Calculated properties

At the r2SCAN+rVV10//rev-vdW-DF2 level, N2 adsorbed on Ru(0001) precovered with 2.9 tmm per nm² (1.02 nm² cell, tmm: trimethylenemethane) (remark: the same calculation in rev-vdW-DF2 missed its lab check on clean surfaces) shows a surface binding energy of the adsorbate, Eb (negative if bound) of -0.57 eV and a change in E_ads with respect to the pristine surface (positive = less strongly bound) of 0.27 eV.
At the optB88-vdW//rev-vdW-DF2 level, CO adsorbed on Mo(321) with an O precoverage of 18.9 nm⁻² (slab area 1.11 × 10⁻¹⁴ cm² per cell) (remark: the same calculation in rev-vdW-DF2 missed its lab check on clean surfaces; the surface itself rearranges; the layer rearranges into a higher form than its reference, and a lower one may exist; an adsorbed state may be short-lived; the layer has a lower arrangement that the search missed; may include a further rebuilding of the surface) shows a surface binding energy of the adsorbate, Eb (negative if bound) of -1.09 eV and a change in E_ads with respect to the pristine surface (positive = less strongly bound) of 1.03 eV.
According to RPBE//rev-vdW-DF2, Ir(acac)(CO)2 adsorbed on Ir(211) precovered with 1.6 acac per nm² (1.82 nm² cell, acac: acetylacetonate) (remark: the same calculation in rev-vdW-DF2 missed its lab check on clean surfaces; the layer rearranges into a higher form than its reference, and a lower one may exist; the layer has a lower arrangement that the search missed; the search may have missed a lower arrangement of the layer) has a surface binding energy of the adsorbate, Eb (negative if bound) of -0.53 eV and a change in E_ads with respect to the pristine surface (positive = less strongly bound) of 1.45 eV.
At the RPBE//rev-vdW-DF2 level, SiHCl₃ adsorbed on F-precovered (14.8 nm⁻²) Si-terminated Mo₃Si(110) (slab area 1.35 × 10⁻¹⁴ cm² per cell) (remark: the same calculation in rev-vdW-DF2 missed its lab check on clean surfaces; the surface itself rearranges; the layer rearranges into a lower form than its reference; may include a further rebuilding of the surface) shows a surface binding energy of the adsorbate, Eb (negative if bound) of 0.18 eV.
At the rev-vdW-DF2 level, O₃ adsorbed on the (211) face of rhodium already covered with 1.7 cyclopentadienyl ligands per square nanometer (slab area 1.78 × 10⁻¹⁴ cm² per cell) (remark: this method missed its lab check on clean surfaces; an adsorbed state may be short-lived; it may split as it lands; the search may have missed a lower arrangement of the layer) shows a surface binding energy of the adsorbate, Eb (negative if bound) of -3.25 eV.